Simulation summary

KEuNi₂As₂ in P3̄m1, no. 164 by DFT (PBEsol) → density 5.975 g/cm³, mean distance to the nearest neighbour 2.622 Å, lattice constant a 3.986 Å, lattice constant c 9.259 Å, mean distance from the Ni site to its 3 nearest neighbours 2.301 Å
NiPtO₄, 2D form, +1% in-plane biaxial strain by DFT (PBEsol) → ionization energy 7.28 eV
TiSSe in P3̄m1, no. 164, under 2 GPa pressure by DFT-LDA → density of states within about 0.2 eV of the Fermi level 0.288 states/eV per atom
Sn₂Ge₅Si₅ in P3m1, no. 156, +2% [112̄0] uniaxial strain by DFT (PBE) → mean transverse strain -0.386 %
GaSc₃O₆ in R3, no. 146, biaxially strained by +0.5% in the (0001) plane by r2SCAN meta-GGA → lattice constant a 5.289 Å, lattice constant c 14.00 Å, density 4.415 g/cm³, mean distance to the nearest neighbour 2.021 Å, shortest distance from Ga to its first shell of neighbours 1.966 Å, longest distance from Ga to its first shell of neighbours 2.101 Å
Fe₂PtNi in Cmmm, no. 65 by DFT (PBE) → volume 12.8 Å³ per atom
sodium bismuth titanate (NaBiTi₂O₆) in P4mm, no. 99 by DFT (PBE) → density 5.279 g/cm³, mean distance to the nearest neighbour 1.959 Å, lattice constant a 5.365 Å, lattice constant c 4.629 Å, shortest distance from Bi to another atom 2.283 Å; vs expt.: Na0.5Bi0.5TiO3 (alloy, rhombohedral perovskite, R3c): density = 6.01 g/cm³ (ceramic, X-ray density, powder XRD Rietveld)
CsAu3O2 in P-3m1, -2.25% biaxial strain in the (10-10) plane by PET-MAD-S 1.6 (machine-learned potential) (remark: doubtful: it relaxed to a cell whose proportions differ from the given one's by over 8%) → volume 24.6 Å³ per atom